| Compound | Symmetry | Case | Functional | Result |
|---|---|---|---|---|
| Al4SnSiS2 | I-4 | - | PBEsol | harmonic mean of the directional hole effective masses 0.368 m_0; G_Hill 28.68 GPa; VRH-averaged elastic modulus E 74.48 GPa; c11 84.25 GPa; c12 53.07 GPa |
| titanium cobalt germanide (TiCoGe) | P-6m2 | - | HSEsol | volume 13 Å^3/atom |
| lithium silver gold oxide (Li6AgAuO2) | P-6m2 | - | mTASK | harmonic mean of the directional hole effective masses 0.258 m_0 |
| CdZnSSe | P-4m2 | on the lattice of MgZnSSe | r2SCAN | minimum optical phonon frequency ω_min at the Γ point (imaginary modes negative) 37.26 1/cm; average high-frequency dielectric constant 5.973; n_avg (long-wavelength limit, mean over directions) 2.444 |